Ba3As2Sb (P-62m)
functional: GW (G0W0@r2SCAN)
computed direct gap Eg,dir: 1.320 eV